When a (102)-oriented surface of C1 F2 O4 S1 in P-42$_1$m is calculated with r²SCAN+rVV10, the surface energy per unit area is 0.10 J m-2.
We ran DFT-r2SCAN on a (101)-oriented surface of Br1 P1 S1 Se1 Zn4 in I-4 and found that its surface energy per unit area is 0.55 J m-2.
We ran r²SCAN+rVV10 on a (011)-oriented surface of sulfuryl fluoride (SO$_2$F$_2$) in Fmm2 and found that its surface energy per unit area is 0.16 J m-2.
When a (102)-oriented surface of Bi1 Br4 Cu1 in P4$_1$22 is calculated with DFT-r2SCAN, the surface energy per unit area is 0.12 J m-2.
When a (0001)-oriented surface of V1 Zn4 Zr1 in P6$_3$mc is calculated with DFT-r2SCAN, the surface energy per unit area is 1.70 J m-2.
When a (10-11)-oriented surface of K1 S1 Sc1 Se1 in R3m is calculated with r²SCAN+rVV10, the surface energy per unit area is 0.63 J m-2.
When the (001) surface of ScAl3C3 in Pnma is calculated with r²SCAN+rVV10, the surface energy per unit area is 2.13 J m-2.
We ran DFT-r2SCAN on the (11-23) surface of ScMo3N6 in P6322 and found that its surface energy per unit area is 1.05 J m-2.
When a (001)-oriented surface of Ag1 Hg2 In1 S4 in I-42m is calculated with DFT-r2SCAN, the surface energy per unit area is 0.18 J m-2.
We ran DFT-r2SCAN on a (001)-oriented surface of Au2 Ca5 Sb1 in I4/mcm and found that its surface energy per unit area is 0.57 J m-2.
We ran r²SCAN+rVV10 on the (11-1) surface of InGa3Se5 in P1 and found that its surface energy per unit area is 0.47 J m-2.
When a (010)-oriented surface of Cd2 Hg2 Se1 Te3 in Pmm2 is calculated with r²SCAN+rVV10 (remark: perhaps lowered by a distortion), the surface energy per unit area is 0.39 J m-2.